SiGe (F-43m) with N on 0.926% of the Ge sites (2.2×10²⁰ cm⁻³), ordered alloy, periodic array of neutral dopants, at the undoped r2SCAN lattice, site symmetry 3m, no spin-orbit coupling | LAK on r2SCAN geometries (remark: not checked against measurements) | calculated mean energy of the minority-spin in-gap impurity band above the valence band maximum 1.04 eV | calculated offset from the valence band maximum to the lower edge of the minority-spin in-gap dopant band 0.89 eV | calculated energy from the top of the valence band to the top of the minority-spin impurity band within the bandgap 1.08 eV | occupied fraction of the minority-spin impurity band in the gap 0.0 % | N character of the minority-spin in-gap impurity band 9 % | total projected weight on N's neighbors of the in-gap impurity states in the minority spin channel 28 %